Q: What does r2SCAN+U shifted to the HSE06 gap give for tetragonal VRbCl$_2$F in #123?
A: The long-wavelength refractive index is 1.69, the ε$_{inf}$ is 2.85, the refractive index at a wavelength of 589 nm is 1.71, the optical birefringence (λ → ∞) is 0.080, the Δn(589 nm) is 0.087 and the Abbe value is 48.

Task: estimate the r2SCAN shifted to the HSE06 gap result for orthorhombic Ac$_2$CN$_3$I in #65.
Answer: long-wavelength refractive index 2.21, ε$_{inf}$ 4.88, refractive index at a wavelength of 589 nm 2.29, optical birefringence (λ → ∞) 0.105, Δn(589 nm) 0.095 and absorption threshold for vertical transitions at α = 1 μm⁻¹ 3.28 eV

Q: What does r2SCAN+rVV10 shifted to the HSE06 gap give for rhombohedral PmKSe$_2$ in #166?
A: The long-wavelength refractive index is 2.29, the ε$_{inf}$ is 5.24, the refractive index at a wavelength of 589 nm is 2.45, the optical birefringence (λ → ∞) is 0.136, the Δn(589 nm) is 0.189 and the Abbe value is 10.

Task: estimate the r2SCAN shifted to the HSE06 gap result for NaCaIrH6 in F-43m.
Answer: long-wavelength refractive index 1.94, ε$_{inf}$ 3.77, refractive index at a wavelength of 589 nm 1.98, Abbe value 32, absorption threshold for vertical transitions at α = 1 μm⁻¹ 5.31 eV and calculated optical absorption onset relative to E$_g$ 0.49 eV

Task: estimate the r2SCAN+rVV10 shifted to the HSE06 gap result for triclinic C$_{18}$H$_{22}$CoN$_4$O$_{16}$ in #2.
Answer: long-wavelength refractive index 1.66, ε$_{inf}$ 2.76, refractive index at a wavelength of 589 nm 1.70, optical birefringence (λ → ∞) 0.346, Δn(589 nm) 0.385 and absorption threshold for vertical transitions at α = 1 μm⁻¹ 2.59 eV

Task: estimate the r2SCAN+rVV10 shifted to the HSE06 gap result for C10H5ClO3 in P-1.
Answer: long-wavelength refractive index 1.84, ε$_{inf}$ 3.37, refractive index at a wavelength of 589 nm 1.89, optical birefringence (λ → ∞) 0.558, Δn(589 nm) 0.630 and Abbe value 20

Q: What does r2SCAN+U shifted to the HSE06 gap give for monoclinic VCa$_2$SrF$_8$ in #10?
A: The long-wavelength refractive index is 1.50, the ε$_{inf}$ is 2.24, the refractive index at a wavelength of 589 nm is 1.51, the optical birefringence (λ → ∞) is 0.011, the Δn(589 nm) is 0.011 and the Abbe value is 83.

Task: estimate the r2SCAN+rVV10 shifted to the HSE06 gap result for monoclinic EuCa$_2$I$_6$ in #12.
Answer: long-wavelength refractive index 1.85, ε$_{inf}$ 3.42, refractive index at a wavelength of 589 nm 1.89, optical birefringence (λ → ∞) 0.032, Δn(589 nm) 0.043 and Abbe value 25